First-principles data

AlAsGaIn2N3 (Pm, #6)
functional: DFT (PBE)
alloy formation enthalpy from the Pm parent compounds In2GaAlN4 and In2GaAlAs4: 90.53 meV atom⁻¹